Computed values

Task: estimate the HSE06@PBE result for TlCaBr3 in Pm-3m (on the lattice of CsCaBr3).
Answer: calculated band gap 4.3 eV

Task: estimate the LDA result for dolomite-type BaB₂TiO₆.
Answer: calculated band gap 2.6 eV

Task: estimate the r2SCAN result for Lu₂TaNbO₈ in C2, #5.
Answer: calculated band gap 4.0 eV

Task: estimate the PBEsol result for MoSi₄C₅ in P3m1, #156 (-1.5% uniaxial deformation along [0001]).
Answer: calculated band gap 0.0 eV

Task: estimate the rVV10 result for CsLiCuF₄ in P4/mmm, #123.
Answer: calculated band gap 0.0 eV

Q: What does SCAN give for cubic perovskite BaGeO₃ (at p = 2 GPa)?
A: The calculated band gap is 0.0 eV.

In experiments on InP (F-43m), the band gap is 1.3 eV (300 K).
Task: estimate the PBE result for cubic InP in F4̄3m, #216.
Answer: calculated band gap 0.7 eV

Task: estimate the HSE03 result for Pb₃ZnS₂Se₂ in Cm, #8.
Answer: calculated band gap 1.4 eV